Within r2SCAN+rVV10, the etch step (*O)SiF3 + HF(g) + HF(g) → *OH + HF(g) + SiF4(g) (HF breaking the last Si-O back bond, with a second HF as the proton's relay; once the site has reacted with 2 HF) on amorphous SiO2 with 1.4 free OH per nm² (at the Si that starts bonded to F at 1.56, F at 1.57, F at 1.58 and O at 1.59 Å, whose 1.59 Å bond breaks, 1.45 nm² cell) (remark: not checked against measurements; one patch of a glass that a learned potential made; one site of one small amorphous model; the surface is metastable, as it has a lower form) is found to have a total binding energy of the two coadsorbed reactants relative to the free molecules and surface (negative if bound) of -1.39 eV, an overall reaction energy (isolated reactants to isolated products) of -0.03 eV, a reaction energy ΔE at the most favourable site found (isolated reactants to isolated products) of -0.11 eV, an energy of reaction from infinitely separated reactants to surface-bound products prior to desorption of -1.09 eV and a ΔE<sub>des</sub> for removal of both gas-phase products of 1.05 eV.